When RuRh₃Sn₈ in No. 89 is calculated with GGA-PBEsol (remark: doubtful), the mixing enthalpy with respect to I4/mcm RuSn₂ and I4/mcm RhSn₂ is -3.476 meV atom⁻¹.